Ba₃AsN (Pnma, orthorhombic); r2SCAN+rVV10; avg. Bader charge (Ba) 1.25 e; avg. Bader charge (As) -1.88 e; avg. Bader charge (N) -1.88 e
2H-LiTaS₂; DFT-r2SCAN; avg. Bader charge (Li) 0.89 e; avg. Bader charge (Ta) 1.60 e; avg. Bader charge (S) -1.25 e
ziesite (copper divanadate); DFT-r2SCAN; avg. Bader charge (Cu) 1.30 e; avg. Bader charge (V) 2.28 e; avg. Bader charge (O) -1.02 e
CaB₁₂C₂ (Imma, orthorhombic); DFT-r2SCAN; avg. Bader charge (Ca) 1.42 e; avg. Bader charge (B) 0.17 e; avg. Bader charge (C) -1.70 e
Ta4AlC2As (P-6m2); DFT-r2SCAN; avg. Bader charge (Ta) 1.34 e; avg. Bader charge (Al) -0.18 e; avg. Bader charge (C) -2.01 e; avg. Bader charge (As) -1.17 e
YMg₂GaGe₂ (Pmc2₁, orthorhombic); DFT-r2SCAN; avg. Bader charge (Y) 1.57 e; avg. Bader charge (Mg) 1.51 e; avg. Bader charge (Ga) -0.40 e; avg. Bader charge (Ge) -2.09 e
Sr₃Fe₂GaO₉ (P3̄m1, trigonal); r2SCAN+U; avg. Bader charge (Sr) 1.63 e; avg. Bader charge (Fe) 1.98 e; avg. Bader charge (Ga) 2.02 e; avg. Bader charge (O) -1.21 e
ordered Ba₀.₅Sr₀.₅S (P4/nmm, tetragonal); r2SCAN+rVV10; avg. Bader charge (Ba) 1.45 e; avg. Bader charge (Sr) 1.54 e; avg. Bader charge (S) -1.49 e
Mg₄WRh₅ (P4/mmm, tetragonal); DFT-r2SCAN; avg. Bader charge (Mg) 1.58 e; avg. Bader charge (W) 0.84 e; avg. Bader charge (Rh) -1.44 e
Cs₃Rb₂UO₆ (C2/m, monoclinic); DFT-r2SCAN; avg. Bader charge (Cs) 0.82 e; avg. Bader charge (Rb) 0.84 e; avg. Bader charge (U) 2.91 e; avg. Bader charge (O) -1.18 e
Pd₅Cu₂ (C2/c, monoclinic); DFT-r2SCAN; avg. Bader charge (Pd) -0.11 e; avg. Bader charge (Cu) 0.27 e
TaAu₅ (P4/mmm, tetragonal); DFT-r2SCAN; avg. Bader charge (Ta) 1.25 e; avg. Bader charge (Au) -0.25 e
ordered Cs₀.₅K₁.₅TlCl₃ (C2/m, monoclinic); r2SCAN+rVV10; avg. Bader charge (Cs) 0.84 e; avg. Bader charge (K) 0.85 e; avg. Bader charge (Tl) 0.73 e; avg. Bader charge (Cl) -0.81 e
TaPd₆Cu₃ (P2₁/m, monoclinic); DFT-r2SCAN; avg. Bader charge (Ta) 1.61 e; avg. Bader charge (Pd) -0.38 e; avg. Bader charge (Cu) 0.22 e
Ca5YPd6 (Cmmm); DFT-r2SCAN; avg. Bader charge (Ca) 1.33 e; avg. Bader charge (Y) 1.67 e; avg. Bader charge (Pd) -1.39 e
Y₂HfAlN (P4/mmm, tetragonal); DFT-r2SCAN; avg. Bader charge (Y) 1.48 e; avg. Bader charge (Hf) 0.83 e; avg. Bader charge (Al) -1.71 e; avg. Bader charge (N) -2.07 e